First-principles data

Chemical (antisite) disorder in RhSi (rhodium silicide) in P213, No. 198 (LRO parameter 0.75, ordered = 1, random = 0) was studied in r²SCAN on PBEsol geometries (remark: the lattice partly rebuilt itself on relaxing; not fully relaxed), where its estimated relative weight of Si states in the Fermi-level PDOS equals 12 % and its estimated relative weight of Rh states in the Fermi-level PDOS equals 88 %. Randomly distributed Si_Co substitutional defects in Co (cobalt) in P63/mmc, No. 194 (c = 6.2/100 per lattice site, FM starting guess) was studied in PBEsol, where its estimated relative weight of Co states in the Fermi-level PDOS equals 100 % and its estimated relative weight of Si states in the Fermi-level PDOS equals 0.0 %. Randomly distributed Zr_Al substitutional defects in Al3Zr (zirconium trialuminide) in Pm-3m, No. 221 (concentration 8% on the aluminum sublattice, 5.8 per 100 sites overall) was studied in r²SCAN on PBEsol geometries, where its estimated relative weight of Zr states in the Fermi-level PDOS equals 81 % and its estimated relative weight of Al states in the Fermi-level PDOS equals 19 %. Al2Sc in the amorphous state (melt-quench model) was studied in r²SCAN on PBEsol geometries (remark: a learned potential made the glass), where its approximate aluminum share of the summed partial densities of states at the Fermi energy equals 19 % and its approximate scandium share of the summed partial densities of states at the Fermi energy equals 81 %. Within r²SCAN on PBEsol geometries, amorphous Mo65P35 (melt-quenched) (remark: a learned potential made the glass) is found to have an approximate molybdenum share of the summed partial densities of states at the Fermi energy of 96 % and an approximate phosphorus share of the summed partial densities of states at the Fermi energy of 4 %. Randomly distributed N_C substitutional defects in TaC (tantalum carbide) in Fm-3m, No. 225 (concentration 6% on the carbon sublattice, 2.9 per 100 sites overall) was studied in r²SCAN on PBEsol geometries, where its estimated relative weight of Ta states in the Fermi-level PDOS equals 85 %, its estimated relative weight of C states in the Fermi-level PDOS equals 14 % and its estimated relative weight of N states in the Fermi-level PDOS equals 1 %. Chemical (antisite) disorder in TiSi2 (titanium disilicide) in Cmcm, No. 63 (LRO parameter 0.91, ordered = 1, random = 0) was studied in r²SCAN on PBEsol geometries, where its estimated relative weight of Ti states in the Fermi-level PDOS equals 83 % and its estimated relative weight of Si states in the Fermi-level PDOS equals 17 %. Within r²SCAN on PBEsol geometries, randomly placed interstitial H atoms in NiAl in Pm-3m (2.8 per 100 lattice sites) is found to have an estimated relative weight of Ni states in the Fermi-level PDOS of 91 %, an estimated relative weight of Al states in the Fermi-level PDOS of 9 % and an estimated relative weight of H states in the Fermi-level PDOS of 0.0 %.